Computed values

Q: What does DD-PBE0 on HSE06 geometries give for Mg on Zr's site next to a vacancy of O in monoclinic ZrO2 [P21/c] (charge +1, spin 1/2, on the O site with 3 Zr at a mean 2.09 Å, about C1 symmetry, nucleus: Zr with 7 O at 2.04 to 2.28 Å, 4.64 Å from the atom with the most spin) (remark: this charge is never the stable one)?
A: The quadrupole interaction constant eQV_zz/h for zirconium-91 is -24.4 MHz and the spin-up minus spin-down electron count in the atom's Voronoi cell is 0.002 electrons.

Task: estimate the r2SCAN on HSE06 geometries result for interstitial O next to Si-site Zr in α-quartz SiO₂ (charge -1, spin 1/2, about C1 symmetry, nucleus: Zr with 5 O at 1.95 to 2.06 Å, part of the defect, 2.06 Å from the atom with the most spin).
Answer: quadrupole interaction constant eQV_zz/h for zirconium-91 -36.1 MHz and spin-up minus spin-down electron count in the atom's Voronoi cell -0.019 electrons

Task: estimate the r2SCAN on HSE06 geometries result for Ga on Hf's site next to a vacancy of O in HfZrO4 [Pc] (polar orthorhombic phase, Hf and Zr in alternate (001) planes, charge 0, spin 1/2, on the O site with 2 Hf and 1 Zr at a mean 2.11 Å, about C1 symmetry, nucleus: Zr with 6 O at 2.01 to 2.19 Å, 3.98 Å from the atom with the most spin) (remark: this charge is never the stable one).
Answer: quadrupole interaction constant eQV_zz/h for zirconium-91 -73.4 MHz and spin-up minus spin-down electron count in the atom's Voronoi cell 0.067 electrons

Task: estimate the PBEsol on HSE06 geometries result for O-site F in zircon-type ZrSiO₄ (charge 0, spin 1/2, about Cs symmetry, nucleus: Zr with 8 O at 2.12 to 2.31 Å, 3.63 Å from the atom with the most spin) (remark: not checked against measurements; this charge is never the stable one).
Answer: quadrupole interaction constant eQV_zz/h for zirconium-91 -22.8 MHz